DFT results

ZnCuPdLa in R3m, -1.2% biaxial strain in the (11-20) plane; PET-OMat-S (machine-learned potential); strain energy E$_s$: 2.038 meV atom⁻¹; average in-plane stress (tensile positive): -1.383 GPa
TiSiO$_4$ in I4$_1$md; MACE-MPA-0 (machine-learned potential); V/N: 9.3 Å3/atom
Sn$_{13}$C in I$\bar{4}$m2; PET-OMat-S (machine-learned potential); lowest ω$_{opt}$(Γ) (< 0 if imaginary): 27.37 1/cm
ZrW2SSe5 in Cm; TM (remark: doubtful: it includes the strain energy of another functional's geometry); enthalpy of formation: -0.75 eV per atom
Li$_2$BeCl$_4$ in I$\bar{4}$2m; r2SCAN+SOC; enthalpy of formation: -1.90 eV per atom; vs experiment: Li2BeCl4 (phase not stated): formation enthalpy -1320 kJ/mol (298 K)
ordered Sn$_{0.5}$Si$_{0.5}$S$_2$ in I$\bar{4}$; DFT-PBEsol; m$_e$*: 0.40 m₀
CsNbI6 in R-3m; DFT-HSE06; enthalpy of formation: -0.88 eV per atom
Sn$_2$TiO$_6$ in P$\bar{3}$1m; DFT-r2SCAN; V/N: 11.3 Å3/atom
V$_4$C$_3$O in Cmmm; PET-OMAD-S (machine-learned potential) (remark: without LO-TO splitting); ω$_{max}$(Γ): 790 1/cm
GaZnMg$_4$ in P4/mmm; WC (remark: doubtful); electronic density of states near the Fermi level (within about 0.2 eV): 0.337 states/eV per atom
Co3Ag2Al in C2/m; PBEsol+SOC; electronic density of states near the Fermi level (within about 0.2 eV): 0.864 states/eV per atom; largest on-site spin moment: 1.698 μB; maximum absolute m$_{orb}$ over all atomic sites: 0.089 μB
Fe$_2$InCu$_3$S$_6$ in C2; DFT (LDA) (remark: not the ground state; doubtful: it includes the strain energy of another functional's geometry); excess enthalpy over a mechanical mixture of P$\bar{4}$m2 CuInS$_2$ and P$\bar{4}$m2 CuFeS$_2$: 64.28 meV atom⁻¹